Calculated properties

crystal; space group; case; functional; result
ReMo2NbS8; -; ultrathin sheet; GFN1-xTB (tight binding); calculated energy gap 0.42 eV
MoSeTe; -; ultrathin sheet, biaxial in-plane strain ε = +4.5%; DFT (PBEsol); "mean nearest-neighbor separation 2.634 Å; height difference Δz between the highest and lowest atoms 4.060 Å; min. Se–1NN distance 2.598 Å; longest Se–neighbour distance in the first coordination sphere 2.673 Å"
Ga2AlAs2Sb; Cm; +0.75% shear strain between [001] and [010]; DFT-LDA; "strain energy E_s 0.159 meV per atom; stress in shear 0.276 GPa"
InCo2Sb; #225; pressurized to 4 GPa; DFT (r2SCAN); "density of states within about 0.2 eV of the Fermi energy 0.288 states/eV per atom; mean magnitude of the group velocity on the Fermi surface 5.098 10⁵ m/s; electron spin polarization in an energy window around E_F 10.56 %; highest spin magnetic moment among all atomic sites 1.063 μB"
Al2LuLaO6; #44; -; PBE0@PBE; calculated energy gap 7.09 eV
SbVO4; I41md; -; PBE+U; "lattice parameter along the a axis 6.624 Å; c-axis lattice parameter 6.311 Å"
GaScSi2O7; #5; -; SevenNet-l3i5 (machine-learned potential); K_0 157 GPa
ZrTi3O8; C222; +0.5% uniaxial strain along [010]; DFT (PBE); "lattice parameter along the a axis 5.440 Å; lattice parameter b 10.08 Å; c-axis lattice parameter 5.448 Å; density 4.034 g cm⁻³; mean nearest-neighbor separation 1.955 Å; min. Ti–1NN distance 1.925 Å"